At the EAM (force field) level, CoPd2Ni5 (space group R3m) shows an elastic constant C44 of 52.39 GPa and a Poisson's ratio (Hill average) of 0.331.

According to PET-OMAD-S (machine-learned potential), ScPd2In2 (space group P-3m1) has an elastic constant C44 of 36.98 GPa, a Poisson's ratio (Hill average) of 0.320, a longitudinal speed of sound in a polycrystal of 4.384 km/s, a transverse speed of sound in a polycrystal of 2.255 km/s and an elastic Debye temperature of 279.2 K.

At the SevenNet-l3i5 (machine-learned potential) level, ZrTiPd6 (space group P63/mmc) shows an elastic constant C44 of 36.28 GPa, a highest zone-centre vibration of the computed cell of 225.1 cm⁻¹, an energy of mixing from TiPd3 and ZrPd3 in the P63/mmc structure of 11.45 meV/atom, a Poisson's ratio (Hill average) of 0.367, a longitudinal speed of sound in a polycrystal of 4.807 km/s and a transverse speed of sound in a polycrystal of 2.203 km/s.

According to MACE-MPA-0 (machine-learned potential), Cs2MnCl4Br2 (space group I4/mmm) has an elastic constant C44 of 4.26 GPa, a highest zone-centre vibration of the computed cell of 314.1 cm⁻¹, a Poisson's ratio (Hill average) of 0.181, a longitudinal speed of sound in a polycrystal of 1.942 km/s, a transverse speed of sound in a polycrystal of 1.211 km/s and an elastic Debye temperature of 121.5 K.